With r²SCAN, we obtain for Er4O4S3 (space group Amm2, #38) a crystallographic density Dx of 7.68 g/cc and an energy above the convex hull of competing phases of 30 meV per atom.
With r²SCAN, we obtain for AgCuHgSnS4 (space group I-4, #82) a crystallographic density Dx of 5.61 g/cc, an energy above the convex hull of competing phases of 2 meV per atom and a cohesive energy of 3.14 eV/atom.
With r²SCAN, we obtain for V2Os3Al (space group P-3m1, #164) a crystallographic density Dx of 14.36 g/cc, an energy above the convex hull of competing phases of 8 meV per atom, a cohesive energy of 6.70 eV/atom and an electronic DOS g(EF) of 0.63 per eV per atom.
With r2SCAN+rVV10, we obtain for MnPd5Si (space group P4/mmm, #123) a crystallographic density Dx of 9.83 g/cc, an energy above the convex hull of competing phases of 9 meV per atom, a cohesive energy of 4.89 eV/atom and an electronic DOS g(EF) of 0.25 per eV per atom.
Calculations on BaMg2 (space group P63/mmc) with revTPSS yield a crystallographic density Dx of 3.12 g/cc and an electronic DOS g(EF) of 0.87 per eV per atom.
Calculations on Mg14ZnFeSi8O32 (space group P-1, #2) with r2SCAN+U yield a crystallographic density Dx of 3.42 g/cc and an energy above the convex hull of competing phases of 4 meV per atom.
With r²SCAN, we obtain for Th2Au2In (space group P4/mbm) a crystallographic density Dx of 12.57 g/cc, an energy above the convex hull of competing phases of -16 meV per atom, a cohesive energy of 4.93 eV/atom and an electronic DOS g(EF) of 0.70 per eV per atom.
With r²SCAN, we obtain for cinnabar-type HgSe a crystallographic density Dx of 8.34 g/cc, an energy above the convex hull of competing phases of -155 meV per atom and a cohesive energy of 1.76 eV/atom. In experiments on HgSe (F-43m), the density is 8.25 g/cm³ (300 K) and the cohesive energy is 1.82 eV per atom (298 K).
Calculations on YHSe (space group P-6m2) with r²SCAN yield a crystallographic density Dx of 5.61 g/cc, an energy above the convex hull of competing phases of -89 meV per atom and a cohesive energy of 4.66 eV/atom.
With r2SCAN+rVV10, we obtain for ZrGeTe3 (space group C2/m) a crystallographic density Dx of 5.85 g/cc, an energy above the convex hull of competing phases of 103 meV per atom, a cohesive energy of 4.09 eV/atom and an electronic DOS g(EF) of 0.15 per eV per atom.
With r2SCAN+rVV10, we obtain for TiMoB (space group Cmcm, #63) a crystallographic density Dx of 7.09 g/cc, an energy above the convex hull of competing phases of 3 meV per atom, a cohesive energy of 6.38 eV/atom and an electronic DOS g(EF) of 0.47 per eV per atom.
Calculations on CaGeI4 (space group C2/m, #12) with r2SCAN+rVV10 yield a crystallographic density Dx of 4.53 g/cc, an energy above the convex hull of competing phases of 7 meV per atom and a cohesive energy of 3.09 eV/atom.